Formula & Symmetry & Case & Theory & Remark & log10[D_Si (cm² s⁻¹)] for net mass transport, not tracer diffusion, at 100 °C, ⊥ c & log10[D_Si (cm² s⁻¹)] for net mass transport, not tracer diffusion, at 300 °C, ⊥ c & log10[D_Si (cm² s⁻¹)] for net mass transport, not tracer diffusion, at 400 °C, ⊥ c \\
\hline
Pd2Si & P-62m & 0.2 at.% excess Si & PBEsol + transition-state theory with r²SCAN vibrations & the same calculation in r2SCAN missed its lab check on diffusion in compounds; the vibrations may not be converged with the k-points; a lower path may exist; the crystal distorts easily, so it may depend on the cell; may be far off, as the crystal is nearly unstable & -36.0 & -23.9 & -20.6 \\